[AM05] wurtzite AlAs [P63mc], (11-20) surface, 10.0 Å film: ionization potential (IP) = 5.28 eV [experimental value: AlAs (F-43m): ionisation energy = 6 eV]
[rev-vdW-DF2] trigonal NiCuAl3 [#164], point defect Li_{Cu}, sublattice concentration 1/6: average DOS within approximately ±0.4 eV of the Fermi level = 0.204 states/eV per atom
[PBE] monoclinic WMoS4 [#6], 2D sheet, thickness of 4 layers (remark: doubtful): conduction band minimum below the vacuum level = 4.33 eV
[PBE] orthorhombic Ca3SiO [#74], point defect In_{Ca} (10-fold site), dopant: In, 8.33%: a = 6.703 Å, unit-cell edge length b = 9.463 Å, cell length c = 6.703 Å, average distance from the dopant site to its 2 nearest neighbors = 2.695 Å, per-atom volume change ΔV/V_0 = 0.584 %
[LDA] GaAlO3 [R-3], (0001) surface, 13.3 Å film: ionization potential (IP) = 7.03 eV
[r2SCAN] monoclinic PbZnO2 [#11], (010) surface plane, film 12.9 angstroms in thickness (remark: doubtful: the cells may differ in a second way, such as a distortion that only some of them made, so their differences needn't come from the stated change): theoretical E_g = 2.31 eV
[PBEsol] ZnTlGaO4 [R3m], (11-20) surface, 6.8 Å film: conduction band minimum below the vacuum level = 5.40 eV
[PBE0] In3Ga2P3As2 [Imm2], (010) surface, 6.1 Å film: theoretical E_g = 1.21 eV